1. ordered Mg0.125Hg0.125Zn0.75S (P3m1, #156): PET-MAD-S 1.6 (machine-learned potential) formation energy -0.99 eV/atom
2. Ni3CoTi2Si6 (Amm2, #38): PBE formation energy -0.41 eV/atom
3. Mn2InCsF10 (Pmma, #51): PBE+U formation energy -2.75 eV/atom
4. SnHfTe4 (P3m1, #156): rev-vdW-DF2 formation energy -0.44 eV/atom
5. Sc2Sn2SeTe4 (Cm, #8): PBEsol formation energy -0.81 eV/atom
6. AlFeLa2O6 (P4/mmm, #123): PBE formation energy -2.79 eV/atom
7. WTiO5 (Pmc2_1, #26): PBE (remark: doubtful: it includes the strain energy of another functional's geometry) formation energy -2.42 eV/atom
8. fergusonite YNbO4 (C2/c): PBE (remark: doubtful: it includes the strain energy of another functional's geometry) formation energy -3.16 eV/atom